DFT results

[DFT-LDA] silicon (Si) [C2/m], (110)-oriented surface, H-terminated 10.2 Å slab: E_vac − E_CBM = 3.45 eV
[HSEsol] Bi₂BrI₅ [Cm], sheet, 1 layer thick (remark: doubtful): E_vac − E_CBM = 3.97 eV
[DFT-LDA] Sn4S4SeTe3 [R3m], neutral S vacancy (site 1 of 2), 24-atom cell, from the pure elements (remark: doubtful: it includes the strain energy of another functional's geometry): defect formation enthalpy ΔHf = 1.69 eV
[r²SCAN+rVV10] NbWSe₂Te₂ [P6̄m2], Sb dopant on a Te site (SbTe), with 12.5% antimony: density of states N(E) averaged over approximately EF ± 0.4 eV = 0.382 states/eV per atom
[DFT (PBE)] aluminium tantalate (AlTaO₄) [C2/m], (110)-oriented surface, 3.6 Å thick layer: mean distance to the closest neighbouring atom = 1.858 Å, film thickness measured between the outermost atomic centers = 2.984 Å, shortest interatomic distance = 1.825 Å
[DFT (PBEsol)] InGa₂Al₃As₂P₄ [P1], neutral Ga-on-Al antisite (GaAl) (site 2 of 3), 36-atom host supercell, chemical potentials taken from the elemental phases: defect formation enthalpy ΔHf = 0.31 eV
[DFT (PBEsol)] AuCuSnBi (112̄0) surface [P3m1], 8.9 Å thick layer: density of states N(E) averaged over approximately EF ± 0.2 eV = 0.442 states/eV per atom
[WC] alpha-stannous oxide, sheet, 1 layer thick: E_vac − E_CBM = 2.33 eV [measured: SnO (P4/nmm): electron affinity 3.8 eV (printed film about 4 nm thick, UPS)]